Relaxed structures from a DFT study of interstitial O near the interface of amorphous Al2O3 on amorphous In3GaZn2O8

They can include metastable forms and reference structures, such as a clean host or a free molecule. Learned potentials proposed many of the starting structures, and made any amorphous part.

A periodic cell (Al104Ga20In60O317Zn40), relaxed in HSE06:
541
Lattice="11 11 0 -11 11 0 0 0 26.1985" pbc="T T T"
O -3.45 9.46 0.22
O 0.31 10.141 0.205
O 0.319 21.009 0.183
In -2.723 3.521 0.303
O 7.529 9.439 0.255
In -2.784 14.512 0.416
O -5.434 7.15 0.592
O 5.476 7.161 0.592
In 2.585 14.78 0.636
In 2.601 3.649 0.729
Zn -7.386 11.25 0.729
Zn -4.104 11.214 0.759
Zn 6.909 11.201 0.812
Zn 3.572 11.36 0.76
O -1.951 5.266 0.985
O -1.746 16.149 0.995
Ga -5.287 16.284 1.043
Ga -5.221 5.277 1.055
In -0.138 6.241 1.054
In 3.414 7.45 1.141
O 1.294 7.83 1.105
In -1.617 9.194 1.097
O -4.993 14.177 1.14
O 6.003 14.185 1.132
In 3.494 18.446 1.106
O 1.324 18.693 1.145
In -1.608 20.075 1.075
O 3.839 5.199 1.424
O 3.896 16.216 1.411
In 0.107 17.002 1.431
Zn 0.053 2.169 1.532
Zn 0.063 13.471 1.6
O -1.806 2.3 1.66
O -7.706 9.603 1.725
O -1.8 13.262 1.72
O 3.261 9.694 1.752
O -7.569 12.898 1.829
O 3.303 13.059 1.898
Zn -9.655 9.681 1.963
Zn 1.324 9.736 1.987
O 1.062 15.014 2.268
O -1.487 7.551 2.408
O -5.091 11.075 2.423
O 5.849 11.115 2.438
O -1.528 18.466 2.392
O 1.359 3.259 2.481
O -2.128 10.54 2.607
O 8.866 10.495 2.571
O -10.116 11.61 2.571
O 0.879 11.855 2.559
O -4.46 16.664 2.721
Zn -2.531 16.725 2.692
O -4.464 5.673 2.775
Zn -2.507 5.73 2.781
In -5.633 13.062 2.766
In 5.358 13.127 2.769
O 0.806 5.838 2.934
O -7.063 7.253 3.169
O 3.997 7.27 3.177
Zn 4.083 5.1 3.406
Ga -8.705 12.653 3.373
Zn 4.146 16.182 3.425
Zn -2.127 2.69 3.492
In 4.316 9.502 3.548
Ga 10.335 11.016 3.547
Ga -0.661 11.194 3.491
Ga 2.366 12.578 3.473
Zn -2.142 13.741 3.543
In -6.748 9.481 3.585
O 0.576 17.493 3.629
O 0.239 9.556 3.677
O 0.224 20.359 3.669
O 0.754 6.927 3.858
O 7.164 12.955 3.939
O -1.546 4.463 4.021
O -3.83 12.951 3.955
O -1.562 15.518 4.014
Ga -0.866 7.926 4.143
O -6.261 14.461 4.148
Ga -0.806 18.705 4.123
O -4.887 8.945 4.233
O 6.163 8.943 4.206
In -3.747 10.701 4.169
In 7.279 10.708 4.165
O -7.47 11.401 4.228
O 4.748 14.51 4.175
In 0.655 4.22 4.295
O 3.565 11.401 4.269
In 0.651 15.438 4.327
Zn 2.329 18.1 4.295
In 6.392 6.897 4.542
O -0.952 1.478 4.576
In -4.59 6.92 4.585
Zn 2.604 7.093 4.55
O -0.959 12.543 4.639
O 2.676 5.21 4.845
O 2.674 16.267 4.844
O 1.777 13.595 4.892
O 1.811 2.497 4.998
O -2.459 7.193 4.975
O -2.485 18.146 4.992
O -8.069 8.707 5.234
O 3.032 8.815 5.275
Zn 1.232 9.524 5.386
Zn 1.159 20.452 5.415
O -2.201 10.189 5.607
O 8.854 10.188 5.584
In -4.708 13.887 5.604
In 6.322 13.904 5.604
O -4.121 5.02 5.682
O -4.17 16.005 5.665
O -0.182 8.207 5.938
O -0.189 19.072 5.927
In -2.015 4.979 6.045
Zn -6.7 11.532 6.001
O -4.671 11.512 5.994
Zn 4.34 11.526 6.045
O 6.36 11.499 5.995
In -2.064 15.992 6.048
O 0.134 4.891 6.212
O 5.112 6.934 6.237
In 3.124 14.899 6.239
In 3.079 3.866 6.279
O -5.844 6.937 6.277
O 0.084 15.847 6.296
In -1.861 12.068 6.488
In 9.183 12.069 6.472
Zn 1.158 12.613 6.535
Zn 1.204 1.53 6.6
O -6.484 13.405 6.63
O 4.532 13.412 6.613
O -2.879 2.956 6.739
O -2.904 13.964 6.753
In -2.144 19.401 6.823
In -2.126 8.43 6.871
O -9.879 10.617 6.906
O 1.207 10.685 6.885
Zn 0.386 6.611 6.986
In -7.116 8.265 7.119
Zn 0.353 17.557 7.087
In 3.951 8.313 7.162
Zn -5.13 5.48 7.317
Zn -5.172 16.471 7.295
O -0.391 2.081 7.475
O -0.409 13.025 7.517
O -1.64 6.417 7.616
O -6.698 10.302 7.586
O 4.342 10.339 7.637
O -1.686 17.412 7.642
O 2.13 2.796 7.822
O 1.806 7.775 7.842
O 2.127 13.839 7.764
O 1.771 18.739 7.885
O 7.164 8.749 7.972
O -3.837 8.75 7.977
In -4.578 10.769 7.991
In 6.461 10.78 8.01
O 4.152 4.719 8.092
O 4.177 15.715 8.089
Ga 0.939 9.474 8.21
Ga 0.912 20.434 8.259
O -2.65 11.558 8.401
O 8.385 11.568 8.388
In -6.98 13.52 8.723
In 4.014 13.534 8.702
O -0.811 9.157 8.797
In 7.792 13.78 8.841
O -0.837 20.139 8.836
O -4.167 4.825 8.917
O -5.036 12.714 8.943
O 5.968 12.726 8.935
In -3.225 13.783 8.855
O -4.197 15.826 8.911
In 0.366 2.998 9.133
In 0.357 14.009 9.121
Zn -2.354 5.6 9.234
O -6.63 8.023 9.216
O 4.396 8.049 9.241
Zn -2.387 16.594 9.253
O -1.563 3.842 9.711
O -1.578 14.845 9.733
Zn 2.256 7.518 9.8
O 1.84 9.648 9.826
Zn 2.257 18.492 9.831
In -4.451 8.151 9.874
In 6.563 8.156 9.89
O -9.172 9.626 9.857
In -7.04 10.08 9.852
In 3.974 10.117 9.877
In 4.803 5.211 10.047
O -7.699 12.037 9.995
O 3.281 12.072 9.993
In 4.806 16.216 10.049
O -4.932 10.174 10.178
O 6.093 10.185 10.194
In -1.736 11.098 10.186
In 9.275 11.075 10.185
O -0.105 1.283 10.329
Ga -0.861 8.07 10.343
O 1.793 3.777 10.408
O -2.506 7.202 10.396
O -0.123 12.312 10.356
O 1.769 14.771 10.417
O -2.516 18.191 10.428
Ga -0.868 19.051 10.379
O 0.512 6.929 10.632
Zn -9.45 11.432 10.675
Zn 1.527 11.437 10.665
O -6.401 14.263 10.725
O 4.596 14.269 10.715
O 0.505 17.909 10.666
Zn -5.047 12.634 10.938
O -3.031 12.687 10.902
Zn 5.964 12.667 10.934
O 7.978 12.673 10.881
O 3.19 6.331 11.036
O -5.011 6.521 11.133
O 5.992 6.505 11.142
O 3.19 17.311 11.065
O -1.175 9.527 11.522
O -1.181 20.516 11.548
Ga -8.036 13.829 11.58
Ga 2.961 13.81 11.565
In 1.396 5.348 11.843
In -1.803 2.976 11.881
In -1.788 13.972 11.906
In 1.387 16.326 11.882
O -7.291 9.53 12.022
O 3.723 9.535 12.019
Zn -3.156 6.416 12.146
Zn -3.161 17.411 12.175
In -6.539 7.48 12.298
In 4.466 7.48 12.284
O 2.094 12.343 12.31
O -8.902 12.359 12.314
O -0.171 4 12.417
O -0.187 15.014 12.499
O -3.076 4.548 12.602
O -4.796 8.545 12.732
O 6.215 8.541 12.722
O -5.661 12.216 12.7
O 5.355 12.223 12.694
O -3.033 15.56 12.685
O 2.888 4.158 12.848
Zn -5.504 10.329 12.8
Zn 5.524 10.335 12.791
O 2.884 15.126 12.854
O -0.98 1.419 13.313
Ga -1.096 8.977 13.303
O -0.971 12.421 13.331
Ga -1.094 19.973 13.328
O -2.326 7.596 13.501
O -2.32 18.586 13.532
Ga 0.838 1.458 13.604
Ga 0.852 12.454 13.619
O 0.607 8.392 13.741
In -8.548 9.449 13.669
In 2.454 9.438 13.653
O 0.608 19.394 13.766
O 0.857 5.688 13.99
O 3.397 7.515 14.002
O 0.874 16.679 14.044
O 3.396 18.534 14.019
Al -0.061 4.23 14.139
Ga -5.105 13.009 14.228
Ga 5.903 13.041 14.214
Al -0.034 15.216 14.228
Al -3.484 4.22 14.287
O -5.352 14.859 14.272
O 5.675 14.881 14.256
Al -3.543 15.194 14.323
Zn 3.82 4.469 14.397
Zn 3.841 15.46 14.388
O -3.301 13.411 14.483
O 7.708 13.419 14.463
In -3.888 8.52 14.601
In 7.11 8.515 14.602
O 1.35 10.95 14.559
O -9.647 10.975 14.571
O 0.924 2.904 14.74
O -4.66 10.469 14.69
O 6.355 10.46 14.685
O -1.589 9.94 14.825
O 9.412 9.945 14.845
O 0.961 13.877 14.772
Al 0.727 7.094 14.946
O -1.576 4.509 14.999
Al 0.738 18.101 14.977
In -1.842 12.088 15.229
In 9.139 12.091 15.217
O -1.496 15.443 15.227
O -3.735 5.702 15.361
O -3.716 16.663 15.401
O -7.944 9.392 15.735
O 3.055 9.365 15.721
Al 3.623 7.62 15.849
O 4.036 5.767 15.923
Al -2.04 5.96 15.943
O -0.814 7.255 15.858
Al -7.369 7.639 15.863
O 5.615 7.669 15.945
O 5.26 12.573 15.938
O 4.046 16.773 15.911
O -0.803 18.265 15.887
O -5.386 7.683 15.957
O -5.761 12.569 15.952
Al -2.039 16.985 16.014
O 1.902 6.868 16.21
O 1.92 17.892 16.234
O 2.996 3.533 16.288
Al -1.247 8.964 16.3
Al -9.182 10.542 16.275
Al 1.821 10.517 16.257
Al -4.851 11.066 16.312
Al 6.151 11.063 16.302
O 3.027 14.531 16.296
Al -1.245 19.973 16.323
Al -5.238 5.858 16.403
Al 5.75 5.853 16.416
Al 1.2 2.656 16.497
Al 1.248 13.641 16.543
O -2.935 8.488 16.622
O 8.068 8.461 16.627
O -0.631 2.084 16.69
Al 2.361 5.194 16.717
O -0.594 13.059 16.709
Al 2.385 16.201 16.699
O -3.168 11.414 16.788
O 7.829 11.409 16.802
O 0.282 9.717 16.925
O 2.079 12.128 16.868
O -8.974 12.163 16.898
O 0.281 20.738 16.94
Al -6.472 13.875 16.963
Al 4.551 13.872 16.962
O 0.669 15.34 17.026
O 0.635 4.316 17.069
O -5.282 15.186 17.244
O 5.737 15.189 17.237
Al -1.22 14.633 17.296
Al -1.231 3.583 17.437
O 5.492 9.843 17.393
O -5.509 9.853 17.406
O -2.117 5.16 17.52
Al -4.473 8.281 17.494
Al 6.525 8.272 17.495
O -2.112 16.215 17.611
O -2.956 13.92 17.779
O 3.84 7.747 17.868
O -7.16 7.766 17.865
O 8.031 13.895 17.861
O -4.379 6.417 17.974
O -4.402 17.417 17.973
Al -3.734 4.476 18.123
Al -3.744 15.47 18.12
O -8.424 10.285 18.22
O 2.584 10.25 18.215
Al -6.933 9.42 18.337
Al 4.078 9.402 18.337
Al -3.088 12.271 18.325
Al 7.905 12.236 18.356
O 4.203 13.028 18.449
O 2.526 5.314 18.468
O -6.818 13.056 18.461
O 2.543 16.321 18.452
Al 0.824 9.626 18.66
Al 2.537 12.128 18.697
Al -8.473 12.159 18.722
O 1.435 13.591 18.747
Al 0.822 20.645 18.677
O 1.408 2.589 18.851
Al 2.687 17.982 18.944
Al 2.692 6.973 18.96
Al 1.087 4.385 19.107
O -4.54 11.657 19.143
O -0.79 14.528 19.127
Al 1.082 15.394 19.051
O -0.823 3.508 19.227
O 1.306 8.005 19.152
O -4.192 8.565 19.245
O 6.797 8.555 19.249
O 6.458 11.612 19.174
O 1.316 19.031 19.171
O -0.856 9.114 19.274
O -1.68 11.918 19.338
O -0.869 20.111 19.256
O 9.311 11.902 19.383
O 0.036 16.791 19.435
O 0.015 5.763 19.484
O 0.781 11.234 19.518
Al -0.124 12.884 19.472
Al -0.128 1.866 19.573
O -10.238 11.22 19.582
Al -3.798 6.842 19.698
Al -3.811 17.822 19.697
O -3.51 4.772 19.882
Al -0.35 7.46 19.92
O -3.53 15.767 19.871
Al -1.58 16.068 19.895
Al -0.357 18.464 19.904
Al -1.582 5.06 20.015
Al -5.938 12.584 19.964
Al 5.055 12.555 19.955
O -2.097 17.837 20.026
O -2.091 6.832 20.063
O -6.491 9.396 20.127
O 4.509 9.389 20.133
Al -1.539 10.392 20.235
Al -4.646 10.035 20.267
Al 6.356 10.01 20.287
Al 9.46 10.362 20.258
O -7.669 11.918 20.399
O 3.34 11.894 20.394
O 3.419 17.809 20.538
O 3.402 6.805 20.562
O 1.809 4.342 20.926
O -5.081 6.43 20.877
O 5.899 6.416 20.871
O 5.888 13.873 20.937
O 1.819 15.331 20.876
O -3.05 10.253 21.035
O -5.113 13.869 20.971
O 7.951 10.211 21.071
O 0.434 12.939 21.216
O 0.41 1.913 21.311
Al -6.194 7.804 21.291
Al 4.792 7.788 21.294
Al -4.889 15.663 21.323
Al 6.109 15.679 21.31
Al 0.936 11.232 21.416
O -5.451 11.406 21.361
O 5.558 11.399 21.396
O -8.933 9.836 21.545
O 2.042 9.857 21.532
Al -7.226 10.521 21.459
Al 3.762 10.489 21.479
Al -10.074 11.192 21.486
O 0.152 7.459 21.623
O -1.19 15.667 21.589
Al 2.923 16.513 21.614
O 0.124 18.455 21.619
O -1.198 4.643 21.703
Al 2.918 5.524 21.666
O -0.61 10.46 21.707
O -0.611 21.384 21.732
O -4.856 8.836 21.947
O 6.124 8.809 21.952
Al 1.358 3.112 22.103
Al 1.342 14.123 22.064
O 4.326 4.587 22.224
O 4.342 15.593 22.191
Al -4.514 12.708 22.305
Al 6.444 12.744 22.257
Al 1.67 8.195 22.389
Al 1.693 19.155 22.376
Al 0.079 16.768 22.484
Al 0.114 5.79 22.569
O -7.399 8.262 22.585
O 3.594 8.329 22.576
Al 7.526 9.53 22.637
Al -3.471 9.629 22.624
O 8.126 13.21 22.715
O -2.857 13.332 22.678
O -3.837 4.817 22.818
O 1.885 6.353 22.827
O -3.846 15.883 22.827
O 1.856 17.302 22.773
Al -2.245 3.968 22.959
O -8.26 13.403 23.007
O 2.737 13.446 22.986
Al -2.195 15.145 22.959
O -7.036 10.918 23.266
O 3.949 10.939 23.283
O 0.594 15.058 23.309
O 0.678 4.077 23.368
Al -0.571 10.081 23.404
O -10.003 11.399 23.417
O 0.981 11.474 23.397
O -2.067 19.816 23.429
Al -0.6 20.894 23.398
O -2.048 8.982 23.457
O -4.015 11.112 23.528
Al -6.893 14.401 23.524
Al 4.118 14.421 23.505
O 7.023 11.008 23.611
O -5.442 13.407 23.687
O 5.553 13.38 23.671
O -1.226 16.859 23.744
O -1.069 6.036 23.829
O 0.711 8.882 23.857
Al -8.37 11.844 23.868
Al 2.616 11.89 23.851
O 0.728 19.776 23.855
O 4.959 6.459 24.041
O -6.001 6.431 24.059
Al -4.458 5.753 24.22
Al -6.886 7.882 24.21
Al 4.091 7.916 24.206
Al 8.369 12.228 24.216
Al -4.512 16.759 24.231
Al -5.61 10.787 24.311
Al 5.362 10.795 24.346
Al -2.454 12.589 24.254
Al -1.776 7.47 24.386
Al -1.811 18.331 24.43
O 9.776 11.203 24.516
O -1.189 11.382 24.546
O -1.67 3.471 24.591
O -1.688 14.377 24.593
O -3.463 7.125 24.794
O -5.647 9.088 24.801
O 5.338 9.098 24.81
O -3.505 18.097 24.859
Al 0.064 3.762 24.962
Al 0.043 14.876 24.951
O 2.78 8.071 25.347
Al -10.497 11.501 25.285
Al 0.499 11.653 25.343
O -7.033 14.367 25.308
O 3.985 14.383 25.283
O 2.791 18.999 25.348
O -4.449 4.586 25.548
O -8.676 11.533 25.528
O 2.316 11.619 25.523
Al 1.017 8.541 25.61
O -3.559 12.796 25.635
O 7.442 12.751 25.632
Al -5.343 13.574 25.587
Al 5.667 13.593 25.587
O -4.467 15.619 25.579
Al 0.989 19.363 25.623
O 0.378 2.2 25.778
O -0.782 7.85 25.812
Al -4.476 8.198 25.795
Al 6.482 8.198 25.828
O -5.817 11.736 25.796
O 5.159 11.761 25.822
O 0.438 13.361 25.843
O -0.78 18.741 25.782
O 1.014 15.953 25.958
O 0.919 4.763 26.147
